We ran DFT (r2SCAN) on Ca3N [C2/m, #12] and found that its theoretical density is 2.03 g/cm^3, its formation energy with respect to competing phases is 12 meV/atom, its cohesive energy is 3.42 eV per atom and its density of states at the Fermi level is 0.50 per eV per atom.